Compound & Case & Functional & Remark & log10 of an upper bound on the high-pressure rate constant in s⁻¹ at 200 °C & log10 of an upper bound on the high-pressure rate constant in s⁻¹ at 300 °C & log10 of an upper bound on the high-pressure rate constant in s⁻¹ at 400 °C \\
\hline
the gas-phase reaction [GaH2Et]2 → 2 GaH2Et & - & a collision-limit estimate on PBE0-D3(BJ) & not checked against measurements & 7.4 & 9.5 & 11.1 \\
gas-phase reaction Zr(OH) → Zr + OH & - & a collision-limit estimate on r2SCAN-D4//PBE0-D3(BJ) & not checked against measurements; spin-orbit coupling is treated only roughly; a ground state's spin is unsure & -39.6 & -29.9 & -23.2 \\
gas-phase reaction RuBr2 → RuBr + Br & - & a collision-limit estimate on r2SCAN-D4//PBE0-D3(BJ) & not checked against measurements; spin-orbit coupling is treated only roughly & -23.5 & -16.5 & -11.6 \\
gas-phase reaction AlMe(NH2)2 → AlMe(NH2) + NH2 & - & a collision-limit estimate on CCSD(T)//PBE0-D3(BJ) & not checked against measurements & -31.1 & -22.5 & -16.4 \\
the gas-phase reaction Hf(OMe)4 → Hf(OMe)3 + OMe & - & a collision-limit estimate on ωB97M-V//PBE0-D3(BJ) & not checked against measurements & -32.2 & -22.8 & -16.2 \\
gas-phase reaction CuCp(py) → CuCp + pyridine & py: pyridine & a collision-limit estimate on ωB97M(2)//PBE0-D3(BJ) & not checked against measurements & -3.1 & 0.4 & 2.8 \\
gas-phase reaction [Mo(OH)4]2 → 2 Mo(OH)4 & - & a collision-limit estimate on CCSD(T)//PBE0-D3(BJ) & not checked against measurements; a ground state's spin is unsure & -1.0 & 2.8 & 5.4 \\
gas-phase reaction YHCl2 → YCl2 + H & - & a collision-limit estimate on ωB97M(2)//PBE0-D3(BJ) & not checked against measurements & -15.8 & -10.2 & -6.3 \\